DFT results

We ran r2SCAN meta-GGA on tetragonal Ga3 Ir4 Ti1 Y2 (#115) and found that its formation energy per atom is -0.84 eV per atom. When tetragonal Ru2 Sc3 Y1 (#123) is calculated with r2SCAN meta-GGA, the formation energy per atom is -0.42 eV per atom. We ran r2SCAN meta-GGA on rhombohedral Ag1 F6 Zn1 (#148) and found that its formation energy per atom is -1.57 eV per atom. When TiCoRuGe (F-43m) is calculated with r2SCAN meta-GGA, the formation energy per atom is -0.55 eV per atom. When rhombohedral Cr3 Mg1 O24 S6 (#146) is calculated with r²SCAN+U, the formation energy per atom is -1.80 eV per atom. We ran r2SCAN meta-GGA on monoclinic Br1 H1 K2 O1 (#11) and found that its formation energy per atom is -1.66 eV per atom. When tetragonal Ga1 Li2 Se4 Tl1 (#82) is calculated with r²SCAN+rVV10, the formation energy per atom is -0.88 eV per atom. We ran r2SCAN meta-GGA on tetragonal Al4 Au3 La1 (#123) and found that its formation energy per atom is -0.70 eV per atom.